At the rev-vdW-DF2 level, SiH3N(CH3)2* → SiH2N(CH3)2* + H* over Si-terminated Mo3Si(110) in the presence of 3.7 PF3 per nm² (cell cross-section 1.35 nm^2) (remark: this method missed its lab check on clean surfaces' barriers; the layer rearranges into a higher form than its reference, and a lower one may exist) shows an activation energy (E_a) relative to the adsorbed reactant state of 0.12 eV, an apparent activation energy relative to the gas-phase reactant of -1.28 eV and a transition-state energy relative to that on the clean surface, both referenced to the gas phase of 0.85 eV.